Simulation summary

Within r2SCAN+rVV10, ClGeSbTe2 (space group R3m, rhombohedral) is found to have a mass per unit volume of 5.36 g/cc and a cohesive energy Ec of 2.95 eV/atom. LaZr2Os5Ir (space group I4mm) was studied in DFT (r2SCAN), where its mass per unit volume equals 15.17 g/cc, its ΔE vs. competing phases equals 642 meV per atom, its cohesive energy Ec equals 6.82 eV/atom and its total density of states (TDOS) at EF equals 0.75 per eV per atom. HgPbPd3S2 (space group R-3m, rhombohedral) was studied in DFT (PBEsol), where its mass per unit volume equals 9.63 g/cc and its total density of states (TDOS) at EF equals 0.29 per eV per atom. Ge19Rh30Sc6 (space group P-6, hexagonal) was studied in DFT (r2SCAN), where its mass per unit volume equals 9.35 g/cc, its ΔE vs. competing phases equals 13 meV per atom, its cohesive energy Ec equals 5.47 eV/atom and its total density of states (TDOS) at EF equals 0.36 per eV per atom. SbSn2Tl (space group P4/mmm, tetragonal) was studied in r2SCAN+rVV10, where its mass per unit volume equals 8.17 g/cc, its cohesive energy Ec equals 2.89 eV/atom and its total density of states (TDOS) at EF equals 0.439 per eV per atom. Li2CeMoN4 (space group I-42m) was studied in DFT (r2SCAN), where its mass per unit volume equals 5.37 g/cc and its cohesive energy Ec equals 4.95 eV/atom. Cl12Li4MnZr2 (space group Cmmm, orthorhombic) was studied in r2SCAN+rVV10, where its mass per unit volume equals 2.84 g/cc, its ΔE vs. competing phases equals 7 meV per atom and its cohesive energy Ec equals 4.03 eV/atom. AgBiTe3 (space group R3m, rhombohedral) was studied in DFT (PBEsol), where its mass per unit volume equals 7.46 g/cc and its total density of states (TDOS) at EF equals 0.86 per eV per atom. HgPSSe2 (space group P-1, triclinic) was studied in r2SCAN+rVV10, where its mass per unit volume equals 5.46 g/cc, its ΔE vs. competing phases equals -6 meV per atom and its cohesive energy Ec equals 2.77 eV/atom. Within DFT (r2SCAN), Al3As2Ge5Si2 (space group P-4m2, tetragonal) is found to have a mass per unit volume of 4.00 g/cc, a ΔE vs. competing phases of 36 meV per atom, a cohesive energy Ec of 3.94 eV/atom and a total density of states (TDOS) at EF of 0.09 per eV per atom. Within DFT (r2SCAN), Al4C4Hf (space group P-3m1, trigonal) is found to have a mass per unit volume of 5.29 g/cc, a ΔE vs. competing phases of 12 meV per atom, a cohesive energy Ec of 6.09 eV/atom and a total density of states (TDOS) at EF of 0.12 per eV per atom. Cs3AsO4 (space group I-42m) was studied in DFT (r2SCAN), where its mass per unit volume equals 4.57 g/cc, its ΔE vs. competing phases equals 67 meV per atom and its cohesive energy Ec equals 3.83 eV/atom.